Simulation summary

crystal & space group & method & result \\
\hline
RhMgAgCl$_6$ & #163 & DFT (r2SCAN) & electric field gradient V$_{zz}$ at Ag -2.28 ×10²¹ V/m²; asymmetry parameter η of the Ag EFG tensor 0.00; electric field gradient V$_{zz}$ at Mg 0.30 ×10²¹ V/m²; asymmetry parameter η of the Mg EFG tensor 0.00; absolute value of the nuclear quadrupole coupling constant of magnesium 1.44 MHz; highest NQR transition frequency for Mg 0.432 MHz \\
ZnPd$_2$Zr$_3$ & #99 & DFT (r2SCAN) & electric field gradient V$_{zz}$ at Zn -0.38 ×10²¹ V/m²; asymmetry parameter η of the Zn EFG tensor 0.00; absolute value of the nuclear quadrupole coupling constant of zinc 1.11 MHz; highest NQR transition frequency for Zn 0.332 MHz \\
copper metaphosphate & #15 & r2SCAN+U & electric field gradient V$_{zz}$ at Cu -16.3 ×10²¹ V/m²; asymmetry parameter η of the Cu EFG tensor 0.03; absolute value of the nuclear quadrupole coupling constant of copper 86.7 MHz; highest NQR transition frequency for Cu 43.4 MHz; electric field gradient V$_{zz}$ at P -6.64 ×10²¹ V/m²; asymmetry parameter η of the P EFG tensor 0.62 \\
MoWScO$_6$ & #163 & r2SCAN+U & electric field gradient V$_{zz}$ at Sc 2.24 ×10²¹ V/m²; asymmetry parameter η of the Sc EFG tensor 0.00; absolute value of the nuclear quadrupole coupling constant of scandium 11.9 MHz; highest NQR transition frequency for Sc 2.56 MHz; electric field gradient V$_{zz}$ at W 7.70 ×10²¹ V/m²; asymmetry parameter η of the W EFG tensor 0.00 \\
CuPt$_2$Ba$_6$ & #12 & r2SCAN+rVV10 & electric field gradient V$_{zz}$ at Cu -0.83 ×10²¹ V/m²; asymmetry parameter η of the Cu EFG tensor 0.78; absolute value of the nuclear quadrupole coupling constant of copper 4.42 MHz; highest NQR transition frequency for Cu 2.42 MHz \\
AlGa$_2$Pd$_6$ & #136 & DFT (r2SCAN) & electric field gradient V$_{zz}$ at Ga -2.48 ×10²¹ V/m²; asymmetry parameter η of the Ga EFG tensor 0.29; absolute value of the nuclear quadrupole coupling constant of gallium 10.2 MHz; highest NQR transition frequency for Ga 5.19 MHz; electric field gradient V$_{zz}$ at Al 1.12 ×10²¹ V/m²; asymmetry parameter η of the Al EFG tensor 0.08 \\
ZnPtRhSr$_2$ & #44 & DFT (r2SCAN) & electric field gradient V$_{zz}$ at Zn 8.70 ×10²¹ V/m²; asymmetry parameter η of the Zn EFG tensor 0.73; absolute value of the nuclear quadrupole coupling constant of zinc 25.7 MHz; highest NQR transition frequency for Zn 7.10 MHz \\
ilmenite NiTiO3 & R-3 & r2SCAN+U & electric field gradient V$_{zz}$ at Ni 0.082 ×10²¹ V/m²; asymmetry parameter η of the Ni EFG tensor 0.00; absolute value of the nuclear quadrupole coupling constant of nickel 0.320 MHz; highest NQR transition frequency for Ni 0.160 MHz; electric field gradient V$_{zz}$ at Ti 3.08 ×10²¹ V/m²; asymmetry parameter η of the Ti EFG tensor 0.00 \\